1. orthorhombic W2Ta3 [Fmmm, orthorhombic], neutral antisite tantalum on the tungsten sublattice, 35-site supercell, μ_Ta at the Ta-rich limit: r2SCAN+D3(BJ)-ATM (remark: doubtful: it includes the strain energy of another functional's geometry) defect formation energy -0.12 eV
2. tetragonal In2GaAlSb4 [I-42m, tetragonal]: LDA atomic volume 30.8 Å3/atom
3. hcp metallic lead (10-10) surface [P63/mmc, hexagonal], 14.9 Å thick: PBEsol γ_surf 0.36 J m-2; vs experiment: Pb (fcc, Fm-3m): mean surface energy = 0.56 J/m²
4. orthorhombic TaNbAsP (010) surface [Imm2, orthorhombic], 5.1 Å thick: r2SCAN near-Fermi-level density of states (DOS, window half-width ≈ 0.2 eV) 0.806 states/eV per atom
5. rhombohedral ScVC2 (11-20) surface [R-3m, rhombohedral], 6.1 Å thick: PBE work function 3.35 eV
6. Sc3Al2N5 [R-3m], Ga substituting for Al, 1 in 8: SevenNet-0 (machine-learned potential) ΔE_sub 2.06 eV
7. tetragonal tungstic oxide [P4/mmm, tetragonal], neutral oxygen interstitial, (001)-oriented, in-plane biaxial strain of +2%, supercell size 32 atoms: WC (remark: doubtful: the moment doesn't fit the electron count, so bands are partly filled on this k-mesh) total magnetization of the cell 2.264 μ_B, largest on-site spin moment 1.901 μ_B
8. monoclinic Ge3Si [C2/m, monoclinic]: r2SCAN d_min (non-H atoms only) 2.354 angstrom